[DFT-r2SCAN] Ir7Y4Si6 (space group Im-3m): mass density = 11.03 g/cc, energy relative to the most stable decomposition products = 63 meV per atom, cohesive energy (E_coh) = 6.64 eV atom⁻¹, density of states at the Fermi energy = 0.37 per eV per atom
[r2SCAN+rVV10] HgLa3O (space group Imma): mass density = 8.26 g/cc, energy relative to the most stable decomposition products = -7 meV per atom, cohesive energy (E_coh) = 4.78 eV atom⁻¹, density of states at the Fermi energy = 0.52 per eV per atom
[DFT-r2SCAN] FeB (space group Cmcm): mass density = 6.88 g/cc, energy relative to the most stable decomposition products = -50 meV per atom, cohesive energy (E_coh) = 5.68 eV atom⁻¹, density of states at the Fermi energy = 0.46 per eV per atom [experiment: FeB (Pnma): density 6.75 g/cm³]
[DFT-r2SCAN] Pt6La5 (space group Cmmm): mass density = 11.37 g/cc, energy relative to the most stable decomposition products = 14 meV per atom, cohesive energy (E_coh) = 6.12 eV atom⁻¹, density of states at the Fermi energy = 0.66 per eV per atom
[DFT-r2SCAN] Sc4AsS2 (space group Cmcm): mass density = 3.94 g/cc, energy relative to the most stable decomposition products = 11 meV per atom, cohesive energy (E_coh) = 5.23 eV atom⁻¹, density of states at the Fermi energy = 0.54 per eV per atom
[r2SCAN+rVV10] GaAuTe2 (space group Ibam): mass density = 7.56 g/cc, energy relative to the most stable decomposition products = 3 meV per atom, cohesive energy (E_coh) = 3.22 eV atom⁻¹, density of states at the Fermi energy = 0.01 per eV per atom
[DFT-r2SCAN] Ca2Li2Si5O13 (space group P-1): mass density = 2.74 g/cc, energy relative to the most stable decomposition products = 5 meV per atom, cohesive energy (E_coh) = 6.13 eV atom⁻¹
[DFT-PBEsol] TaNbCo (space group Fmmm): mass density = 12.22 g/cc, energy relative to the most stable decomposition products = 0 meV per atom, density of states at the Fermi energy = 0.79 per eV per atom
[vdW-DF-cx] CuMg3Sc4 (space group P4/mmm): mass density = 3.06 g/cc, energy relative to the most stable decomposition products = 21 meV per atom, density of states at the Fermi energy = 1.04 per eV per atom
[DFT-r2SCAN] Sn4RhBa (space group Cmcm): mass density = 7.59 g/cc, energy relative to the most stable decomposition products = 40 meV per atom, cohesive energy (E_coh) = 3.90 eV atom⁻¹, density of states at the Fermi energy = 0.41 per eV per atom
[DFT-r2SCAN] Al5FeMg (space group P4/mmm): mass density = 3.15 g/cc, energy relative to the most stable decomposition products = 68 meV per atom, cohesive energy (E_coh) = 3.55 eV atom⁻¹, density of states at the Fermi energy = 0.29 per eV per atom
[r2SCAN+rVV10] GaZnAgSe3 (space group Cm): mass density = 5.58 g/cc, energy relative to the most stable decomposition products = 21 meV per atom, cohesive energy (E_coh) = 3.26 eV atom⁻¹
[DFT-r2SCAN] Ti2Ta3Mo4 (space group I4/mmm): mass density = 11.48 g/cc, energy relative to the most stable decomposition products = 72 meV per atom, cohesive energy (E_coh) = 6.26 eV atom⁻¹, density of states at the Fermi energy = 1.31 per eV per atom
[vdW-DF-cx] Sc3Te4 (space group R3m): mass density = 5.51 g/cc, energy relative to the most stable decomposition products = 77 meV per atom, density of states at the Fermi energy = 0.34 per eV per atom
[r2SCAN+D4] Bi4Se2S (space group R-3m): mass density = 8.05 g/cc, energy relative to the most stable decomposition products = 12 meV per atom, density of states at the Fermi energy = 0.08 per eV per atom [experiment: density 7.93 g/cm³ (laitakarite)]
[DFT-r2SCAN] Ca5Si2O8(SO4) (space group Pnma): mass density = 2.99 g/cc, energy relative to the most stable decomposition products = 2 meV per atom, cohesive energy (E_coh) = 5.88 eV atom⁻¹ [experiment: density 2.95 g/cm³ (silicocarnotite type, single crystal, measured density)]
[DFT-r2SCAN] GaTi3C2 (space group P6_3/mmc): mass density = 5.26 g/cc, energy relative to the most stable decomposition products = -9 meV per atom, cohesive energy (E_coh) = 6.27 eV atom⁻¹, density of states at the Fermi energy = 0.28 per eV per atom
[DFT-r2SCAN] HfOS (space group P213): mass density = 8.23 g/cc, energy relative to the most stable decomposition products = -3 meV per atom, cohesive energy (E_coh) = 6.88 eV atom⁻¹
[DFT-PBEsol] Ga4NiEr (space group Cmcm): mass density = 8.59 g/cc, energy relative to the most stable decomposition products = -4 meV per atom, density of states at the Fermi energy = 0.31 per eV per atom
[DFT-r2SCAN] HgCuS2 (space group I-42d): mass density = 6.46 g/cc, energy relative to the most stable decomposition products = 57 meV per atom, cohesive energy (E_coh) = 2.78 eV atom⁻¹, density of states at the Fermi energy = 0.70 per eV per atom
[DFT-r2SCAN] Al2CoMn (space group P4/mmm): mass density = 5.63 g/cc, energy relative to the most stable decomposition products = 20 meV per atom, cohesive energy (E_coh) = 4.19 eV atom⁻¹, density of states at the Fermi energy = 0.33 per eV per atom
[DFT-r2SCAN] PbSrO2 (space group P2_1/m): mass density = 6.59 g/cc, energy relative to the most stable decomposition products = 20 meV per atom, cohesive energy (E_coh) = 4.67 eV atom⁻¹
[DFT-r2SCAN] Ac2MgO2 (space group I4/mmm): mass density = 6.03 g/cc, energy relative to the most stable decomposition products = 33 meV per atom, cohesive energy (E_coh) = 5.30 eV atom⁻¹, density of states at the Fermi energy = 0.27 per eV per atom
[optB86b-vdW] Sn2Sb2Se5 (space group P-3m1): mass density = 5.96 g/cc, energy relative to the most stable decomposition products = 2 meV per atom
[DFT-r2SCAN] half-Heusler BiPtY: mass density = 10.87 g/cc, energy relative to the most stable decomposition products = -173 meV per atom, cohesive energy (E_coh) = 5.20 eV atom⁻¹, density of states at the Fermi energy = 0.01 per eV per atom
[DFT-r2SCAN] Zr3N2 (space group R-3c): mass density = 6.93 g/cc, energy relative to the most stable decomposition products = 31 meV per atom, cohesive energy (E_coh) = 6.91 eV atom⁻¹, density of states at the Fermi energy = 0.38 per eV per atom
[DFT-r2SCAN] YMn2Ge2 (space group I4/mmm): mass density = 6.30 g/cc, cohesive energy (E_coh) = 4.26 eV atom⁻¹ [experiment: density 6.63 g/cm³ (ThCr2Si2 type, powder, 293 K, from lattice constants, neutron diffraction)]
[DFT-r2SCAN] GaFeTa4 (space group P4/mcc): mass density = 14.38 g/cc, energy relative to the most stable decomposition products = 23 meV per atom, cohesive energy (E_coh) = 6.68 eV atom⁻¹, density of states at the Fermi energy = 0.62 per eV per atom
[DFT-r2SCAN] CoYSi2 (space group Cmcm): mass density = 5.26 g/cc, energy relative to the most stable decomposition products = -11 meV per atom, density of states at the Fermi energy = 0.44 per eV per atom
[rev-vdW-DF2] DyICl2 (space group C2/m): mass density = 4.38 g/cc, energy relative to the most stable decomposition products = 27 meV per atom
[r2SCAN+U] VSbO5 (space group C2/c): mass density = 4.36 g/cc, energy relative to the most stable decomposition products = -34 meV per atom
[r2SCAN+rVV10] Ba3Ge2As4 (space group P2_1/c): mass density = 5.19 g/cc, energy relative to the most stable decomposition products = -2 meV per atom, cohesive energy (E_coh) = 3.97 eV atom⁻¹